First-principles data

Within PBEsol on r2SCAN+rVV10 geometries, an unsupported (111) nanosheet comprising 3 cationic layers of m-ZrO2 (P21/c) (F substituted for O at 2 F per O, 4 O replaced per 49 Å² on each face) (remark: not checked against measurements) is found to have a surface formation energy (mean of both faces, relative to the crystal and free HF and H2O at 0 K) of -0.73 J/m2, an energy above the monoclinic bulk (space group P21/c), with HF and H2O referenced to the free molecules at 0 K of -377.4 meV per cation, a total-energy change per oxygen atom of the bare film replaced by 2 F, with uptake of HF and release of H2O (exothermic if negative) of -1.542 eV and a magnitude of the vacuum-level offset between the two faces of 0.00 eV.
a free-standing (111) film of 5 cation layers cut from monoclinic (P21/c) HfO2 (with 4 H2O taken up on each face per 49 Å² cell) was studied in LDA on r2SCAN+rVV10 geometries (remark: the same calculation in r2SCAN+rVV10 missed its lab check), where its surface formation energy (mean of both faces, relative to the crystal and free H2O at 0 K) equals -0.53 J/m2 and its integral adsorption energy per H2O, starting from the uncovered film (negative for exothermic uptake) equals -1.651 eV.
an unsupported 5-cation-layer Hf0.5Zr0.5O2 (101) slab cleaved from the tetragonal P42/nmc phase (indices defined for lattice constants 3.6, 3.6, 5.2 Å, hafnium and zirconium occupying alternate planes, double-sided adsorption with 3 HCl per side in a 45 Å² cell) was studied in r2SCAN+rVV10 (remark: not checked against measurements; it may have no barrier to the lower form; only metastable), where its surface formation energy (mean of both faces, relative to the crystal and free HCl at 0 K) equals -0.07 J/m2, its formation energy relative to monoclinic P21/c bulk and gas-phase HCl at 0 K equals 73.9 meV per cation, its integral adsorption energy per HCl, starting from the uncovered film (negative for exothermic uptake) equals -1.484 eV and its E_rel with respect to the lowest minimum located for this film equals 23 meV per cation.